DFT results

Crystal  Symmetry  Case  Functional  Mean outward shift of the defect site's first shell of neighbours [Å]  Largest shift of a host atom [Å]
PtPd12In3  P4/mmm  neutral In monovacancy (site 2 of 2), periodic cell with 32 atoms  DFT-r2SCAN  -0.046  0.099
Ag5Cu4  P31m  neutral Ag monovacancy (next to 6 Ag and 6 Cu), periodic cell with 27 atoms  DFT-r2SCAN  -0.059  0.176
Mg14AgIn  P4/mmm  neutral Mg vacancy (site 4 of 5), 32-atom cell  DFT-r2SCAN  -0.021  0.042
BaAg2SiSe2Te2  C2  neutral Ba monovacancy, periodic cell with 32 atoms  DFT-r2SCAN  0.026  0.761